Calculated properties

* amorphous InGaZnO4, O atom (neighbours Ga at 1.82 Å (which has 5 O), In at 2.03 Å (6 O), Zn at 2.25 Å (5 O)), defect-free quenched configuration #5, spectral broadening 1 eV, measured ZnO peak used as the energy calibration standard: LAK with a full core hole on r2SCAN geometries (remark: not checked against measurements; a learned potential made the glass) peak cross-section of the O K-edge absorption (1st of 2 peaks) 1.09 Mb, peak cross-section of the O K-edge absorption (2nd of 2 peaks) 0.69 Mb